Calculated properties

Q: What does HSE06-D3(BJ) on r2SCAN+rVV10 geometries give for parallel-stacked bilayer H-MoTe2 sliding from AbA BcB to AbA CaC (layers pressed together at 8 GPa, registry given from bottom to top, anions as capital letters) (remark: not checked against measurements)?
A: The electrostatic potential step change (top − bottom, in vacuum) is 281.0 mV and the 2D switchable OOP polarization (half the absolute change in dipole moment per area) is 1.244 pC/m.

Q: What does r2SCAN+rVV10 give for CF2 adsorbed on hydroxylated α-quartz SiO2(0001) with 9.7 geminal OH groups per nm² (molecular adsorbate, areal density 0.70 nm⁻²) (remark: at best metastable, as a reacted form is lower in r2SCAN+rVV10)?
A: The total Bader charge summed over the adsorbate atoms, net of nuclear charge is 0.03 e and the vacuum energy level shift on adsorption is -0.24 eV.

Task: estimate the BEEF-vdW on rev-vdW-DF2 geometries result for an ordered monolayer of the alcohol C4H10O (R-OH → RO* + H*, R = butyl, H* on a surface anion) on bare (101) surface of anatase TiO2 (grafting density 3.45 molecules/nm², 2 per simulation cell) (remark: not checked against measurements; protons moved, so the layer isn't quite the equation's product).
Answer: reaction energy per molecule relative to the uncoated surface and gas-phase molecules (negative = favorable) -0.96 eV

Q: What does r2SCAN+rVV10 give for a free-standing (0001) film of 9 cation layers cut from layered hexagonal (P63/mmc) AlN (indexed with a = 3.3 Å, b = 3.3 Å, c = 4.1 Å, no adsorbates) (remark: not checked against measurements)?
A: The average bond length in cation layer 1 from the surface (averaged over both surfaces) is 1.922 angstrom, the average bond length in cation layer 2 from the surface (averaged over both surfaces) is 1.946 angstrom, the average bond length in cation layer 3 from the surface (averaged over both surfaces) is 1.943 angstrom, the average bond length in cation layer 4 from the surface (averaged over both surfaces) is 1.943 angstrom and the average bond length in cation layer 5 from the surface (averaged over both surfaces) is 1.943 angstrom.

Q: What does LC-ωPBE-D3(BJ)/SMD//B3LYP-D4 give for aqueous-phase HCl attack cleaving the Nb–N linkage of the NbO(OH)2-NHNbO(OH)2 cluster representing an oxidized niobium nitride surface (via initial addition of the incoming ligand to the metal, 1 M etchant as a preformed complex, 3 added explicit waters) (remark: this method missed its lab check; includes the metal's uptake of water; the metal may hold too few waters; forms with a further bridge, which can be much lower, were left out)?
A: The Gibbs free energy of the reactant complex relative to the separated reactants at 25 °C is -86.6 kJ/mol, the G(TS1) − G(separated reactants) for Nb–Cl formation at 25 °C is -64.6 kJ/mol, the Gibbs free energy change from the separated reactants to the bond-intact intermediate bearing a new non-water ligand on the metal center at 25 °C is -93.3 kJ/mol and the ΔG of the product complex vs. separated reactants (25 °C) is -129.3 kJ/mol.

Task: estimate the HSE06 hybrid DFT result for an oxygen interstitial in indium gallium zinc oxide InGaZnO4 (P2/m, no. 10) (Ga and Zn ordered in rows, charge +1, spin 1/2, about Cs symmetry, nucleus: In with 6 O at 2.14 to 2.26 Å, 5.71 Å from the atom with the most spin, mean of 2 alike) (remark: the state is in doubt).
Answer: C_Q(¹¹⁵In) 198 MHz, nuclear quadrupole coupling asymmetry η 0.56 and site spin magnetisation (Voronoi-cell integration) 0.000 electrons

Q: What does HSE06 hybrid DFT give for Pd on Hf's site in monoclinic HfO2 (P21/c) (in its lowest form at each charge) (remark: not checked against measurements)?
A: The trace of the relaxation volume tensor for q = -2, E_F at the VBM is 5.4 Å^3, the relaxation volume ΔV_rel of the -2 charge state, Fermi energy at the conduction band edge is 5.2 Å^3, the sensitivity of the defect formation energy to biaxial tensile strain in the (001) plane, charge state -2, electron chemical potential at the VBM is -209 meV/% and the rate of change of formation energy with axial tensile strain, stress applied along [100] only, charge -2, electron chemical potential at the valence band maximum is -81 meV/%.

Q: What does DD-r2SCAN give for a cadmium substitutional on silicon in beta-Si3N4 (P63/m, no. 176) (spin magnetic moments of 2 and 1 μB in charge states 0 and -1, respectively) (remark: the spin is unsure)?
A: The charge-state transition level (0/-) referenced to the VBM is 1.26 eV and the charge-state transition level (0/-) under the CBM is 5.70 eV.

Q: What does ωB97M-V//ωB97X-D3(BJ) give for gaseous Ir(C5Me5)(CO) (name: carbonyl(pentamethylcyclopentadienyl)iridium) (remark: a ground state's spin is unsure)?
A: The C(2p) character of the hole left by vertical ionisation is 36 %, the Ir(5d) character of the hole left by vertical ionisation is 28 %, the Ir(6s) character of the hole left by vertical ionisation is 24 %, the residual weight of the vertically ionized orbital after projecting out the occupied free-atom shells is 5 % and the r_rms of the orbital vacated on vertical ionisation is 2.0 angstrom.

Q: What does B2GP-PLYP-D3(BJ)//ωB97X-D3(BJ) give for the gas-phase dissociative ionization e⁻ + MgEt(OH) → MgEt + OH⁺ + 2 e⁻ (remark: not checked against measurements)?
A: The thermodynamic threshold (T = 0 K) is 17.61 eV.

Task: estimate the r2SCAN+rVV10 result for the ligand transfer F* + HCl → Cl* + HF, which hands Cl to a top Hf atom (originally bonded to 6 F) on amorphous HfF4 model (cell area 1.39 nm²) (remark: one site of one small amorphous model).
Answer: Cl-Hf separation at the saddle point (bond formed in the reaction) 2.63 angstrom, H-F separation at the saddle point (bond formed in the reaction) 1.34 angstrom, r(H-Cl) at the TS, bond broken 1.42 angstrom, r(F-Hf) at the TS, bond broken 2.02 angstrom and lower bound on the imaginary frequency of the transition state 314 cm^-1

Q: What does optB88-vdW//rev-vdW-DF2 give for the reaction Al(CH3O)* → Al* + CH3O* on Al-terminated Al3Ta(110) (remark: this method puts whole depositions too far uphill)?
A: The energy of reaction with all species adsorbed separately is -0.31 eV.

Q: What does RPBE//rev-vdW-DF2 give for TiHI3 on Al-terminated gamma-TiAl(110) (remark: the same calculation in rev-vdW-DF2 missed its lab check)?
A: The formation energy relative to Ti(s), HI(g) and H2(g) is -4.84 eV.

Task: estimate the scalar-relativistic r2SCAN result for a neutral H atom interacting with a neutral Ge atom in vacuum (lowest electronic state found, unrestricted calculation).
Answer: net unpaired electron count at an internuclear distance of 1.2 Å 1 and net unpaired electron count at an internuclear distance of 1.3 Å 1

Task: estimate the LAK + Boltzmann transport with a constant mean free path result for the lanthanum palladium germanide LaPd2Ge2 (I4/mmm, no. 139) (crystal structure from r2SCAN) (remark: the same calculation in r2SCAN missed its lab check).
Answer: ordinary low-field Hall coefficient R_H for B ∥ a at 295 K (negative for electrons) 1.88 ×10⁻¹⁰ m³/C, normal Hall coefficient at 295 K in a weak magnetic field parallel to c (negative for n-type conduction) -1.31 ×10⁻¹⁰ m³/C and ordinary R_H at 295 K (low-field limit, directional average, negative if electron-like) 0.816 ×10⁻¹⁰ m³/C

Q: What does PBEsol on HSE06 geometries give for Sb on Ga's site in wurtzite GaN (P63mc) (charge +1, spin 1/2, about C3v symmetry, nucleus: Ga with 4 N at 1.95 Å, 3.05 Å from the atom with the most spin) (remark: the isotropic part lacks core polarization)?
A: The ⁶⁹Ga isotropic hyperfine coupling is -5.13 MHz and the dipolar hyperfine coupling T(⁶⁹Ga) (A∥ = A_iso + 2T) is 0.39 MHz.

Task: estimate the r2SCAN ΔSCF result for an O atom (neighbours Ga at 1.91 Å (which has 4 O), Zn at 2.03 Å (4 O), In at 2.11 Å (4 O), In at 2.22 Å (5 O); 2.43 Å from the defect) at an O vacancy (charge +2; the missing O was bonded to 2 In, 1 Ga and 1 Zn; nearest metals In at 2.0 Å, Zn at 2.3 Å, Ga at 2.3 Å, In at 2.7 Å and In at 3.4 Å) in amorphous mixed oxide of indium, gallium and zinc in the atomic proportions 4:2:3 (remark: not checked against measurements; a learned potential made the glass; the structure isn't a minimum in HSE06; without the cell's charged background, about 0.2 eV higher per unit of positive charge).
Answer: O 1s core-level shift (CLS) from the mean O binding energy in the pristine film 0.76 eV

Q: What does r2SCAN meta-GGA give for a carbon antisite on the silicon site complexed with an oxygen substitutional on carbon in 4H-SiC (4H polytype, charge 0, Cs symmetry, atom: the defect's C, with 3 C as neighbours)?
A: The on-site force constant along the stiffest axis (all other atoms fixed) is 25.3 eV/Å², the second-largest eigenvalue of the single-atom Hessian (all other atoms frozen) is 24.9 eV/Å² and the on-site force constant along the softest direction (all other atoms fixed) is 7.16 eV/Å².

Q: What does r2SCAN meta-GGA give for the polar Pca2₁ phase of ZrO2 with 6.25 cat.% La and 6.25 cat.% Nb (zero stress, one Zr28La2Nb2O64 special quasirandom structure (SQS)) (remark: not checked against measurements)?
A: The one third of the trace of the optical dielectric tensor is 5.09.

Q: What does r2SCAN ΔSCF on r2SCAN+rVV10 geometries give for an Al atom (bonded to 3 C, and to O of the surface) of intact adsorbed AlEt3 on non-crystalline Al2O3 carrying 7.2 OH per nm² of surface (at a coverage of 0.90/nm²) (remark: not checked against measurements; one small patch, and a learned potential made the glass; the surface is metastable, as it has a lower form)?
A: The ΔBE(Al 2p3/2) relative to Al bound to 3 C in TEAl vapor is -2.03 eV, the initial-state part of the Al 2p3/2 shift (relative to Al bonded to 3 C in gaseous AlEt3) is -1.13 eV and the final-state (screening) part of the Al 2p3/2 shift (relative to Al bonded to 3 C in gaseous AlEt3) is -0.90 eV.

Task: estimate the scalar-relativistic r2SCAN result for a neutral Pd atom interacting with a neutral W atom in vacuum (lowest electronic state found, unrestricted calculation).
Answer: spin-squared expectation value ⟨S²⟩ at 0.9 Å 6.10, spin-squared expectation value ⟨S²⟩ at 1 Å 6.10, spin-squared expectation value ⟨S²⟩ at 1.1 Å 6.11, spin-squared expectation value ⟨S²⟩ at 1.2 Å 6.01, spin-squared expectation value ⟨S²⟩ at 1.3 Å 6.01 and spin-squared expectation value ⟨S²⟩ at 1.4 Å 2.01

Q: What does r2SCAN meta-GGA give for an O atom (bonded to 1 In, 1 Ga and 2 Zn; 3.89 Å from the defect) at an O vacancy (charge +2; the missing O was bonded to 1 In, 1 Ga and 2 Zn; nearest metals Zn at 2.4 Å, In at 2.5 Å, Zn at 2.7 Å, Zn at 2.9 Å and Ga at 3.0 Å) in amorphous In-Ga-Zn oxide (In:Ga:Zn = 1:1:2) (remark: such values missed their lab check; a learned potential made the glass; includes a lasting rearrangement of the glass)?
A: The ¹⁷O quadrupolar coupling constant C_Q is -1.89 MHz and the asymmetry parameter of the nuclear quadrupole interaction is 0.71.

Q: What does transition-state theory on rev-vdW-DF2//r2SCAN+rVV10 (no better than guessing on published processes) give for the initial uptake of bis(cyclopentadienyl)ruthenium after the inhibitor (dimethylamino)trimethylsilane (100 Pa; a full layer wherever it stays) on bare Cu(111) versus methylated amorphous SiO2 (SiOCH model) with 2.8 Si-CH3 per nm² and 1.4 OH per nm² (p_precursor = 10 Pa) (remark: this method missed its lab check on sticking probabilities; first steps on ideal surfaces, not a film's selectivity; one patch of a glass that a learned potential made; the slab may have a lower form; this approach missed its lab check on selectivity; uptake on Cu(111) may be too high)?
A: The log10 of the ratio of the uptake rate on Cu(111) to that on SiOCH at 150 °C is 21.2, the log10 of the ratio of the uptake rate on Cu(111) to that on SiOCH at 250 °C is 16.3 and the log10 of the ratio of the uptake rate on Cu(111) to that on SiOCH at 350 °C is 13.2.

Q: What does harmonic transition-state theory on r2SCAN+rVV10//rev-vdW-DF2 give for the dissociation of adsorbed MoO2Cl2 into adsorbed MoO2Cl and Cl on C2H5-precovered Mo(110) (3.6 C2H5 per nm²) (A = 1.12 nm²) (remark: the same calculation in rev-vdW-DF2 missed its lab check on clean surfaces' barriers; it may split as it lands; no saddle, and the path may rise further; may be too fast, as any rise to the separated fragments isn't counted)?
A: The log₁₀ of the forward rate constant k_f (s⁻¹) at 200 °C is 11.1, the log₁₀ of the forward rate constant k_f (s⁻¹) at 300 °C is 11.4 and the log₁₀ of the forward rate constant k_f (s⁻¹) at 400 °C is 11.7.

Q: What does rev-vdW-DF2 give for the band of the P-H stretch of PH2 bonded to Si (2 modes per cell) at the reacting site after the step PH3(g) → PH2* + H* (at the two atoms of one dimer (bare Si and bare C)) on bare silicon (001) surface with a 2×1 reconstruction (simulation cell of 2.4 nm²) (remark: the product may have lower forms)?
A: The harmonic band position averaged over modes with intensities as weights is 2258 cm^-1.

Q: What does RPBE give for Si at the coincidence interface of Mo(110) with TiN(001) (one solute atom per 0.84 nm², matched at 12:10 surface cells, rotated by 26.2°, TiN strained by -1.9% and -4.1%) (remark: the same calculation in r2SCAN missed its lab check; an idealized interface, with no sites tried inside the TiN; the fracture surfaces are metastable)?
A: The Rice-Wang change in work of separation per solute atom, solute on the TiN fracture surface (negative if embrittling) is 2.95 eV.

Task: estimate the B2GP-PLYP-D3(BJ)//ωB97X-D3(BJ) result for gaseous SeH(iPr) (name: hydrido(isopropyl)selenium) (remark: not checked against measurements; not a one-electron transition, so may not be a spectrum's first strong band; the ion is at best metastable).
Answer: anion vertical detachment energy (anion consists of loosely bound fragments) 2.23 eV

Q: What does ωB97M-V/C-PCM//B3LYP-D4 with no outer waters and a literature proton hydration energy give for the reaction [LaF3(H2O)5](aq) ⇌ [LaF3(OH)(H2O)3]⁻(aq) + H2O + H⁺(aq) (remark: the same calculation in ωB97M-V/SMD missed its lab check)?
A: The acid ionization constant (pK_a) at 25 °C is 12.9.

Q: What does LAK give for Mg on Hf's site in a stack of monoclinic HfO2(010) between TiN(001) electrodes with 3.7 more O per nm² (3.2 Å from the electrode's outer plane at interface 1, in the monoclinic HfO2, at a site bonded to 6 O, 9.4×10¹³ per cm²) (remark: one site in one model)?
A: The ΔN_Bader of the electrode due to the defect (positive for electrons gained) is -0.75 and the Bader charge on Mg is 1.77 e.

Task: estimate the r2SCAN+rVV10 with PBEsol's Born charges and ε∞ result for perovskite PbTiO3 ((001) film at 0% biaxial strain, space group Amm2, pseudocubic axes a ≤ b, single domain at 0 K and fixed strain) (remark: this method missed its lab check; the cell is polar, so this may be a frozen ferroelectric's response).
Answer: cross-plane relative permittivity ε_r from the D–E chord between ±1 MV/cm 297, change in out-of-plane polarization from 0 to 1 MV/cm 26.24 μC/cm² and out-of-plane W_st at 1 MV/cm 11.39 J/cm³

Task: estimate the ωB97M-V/SMD//B3LYP-D4 with no outer waters result for the aqueous conversion of [TiCl5(H2O)]⁻ (octahedral, singlet) to [TiCl5]⁻ (trigonal bipyramidal, singlet) (balanced by liquid water) (remark: not checked against measurements).
Answer: ΔG° at 25 °C 19.0 kJ/mol

Q: What does PBEsol (partly with r2SCAN force constants) + T-matrix and Boltzmann transport give for a calcium substitutional on zinc in wurtzite ZnO (direction-averaged value for charge-neutral defects) (remark: the same calculation in r2SCAN missed its lab check)?
A: The lattice contribution to the thermal conductivity at 300 K with 1 × 10¹⁷ defects per cm³ is 46.4 W/m·K, the phonon thermal conductivity at 300 K and a defect density of 1 × 10¹⁸ cm⁻³ is 46.2 W/m·K, the phonon thermal conductivity at 300 K and a defect density of 1 × 10¹⁹ cm⁻³ is 45.0 W/m·K, the k_ph (300 K, defect conc. 1e20 cm⁻³) is 37.8 W/m·K and the lattice part of the thermal conductivity at 300 K with 1 × 10²¹ defects per cm³ is 20.4 W/m·K.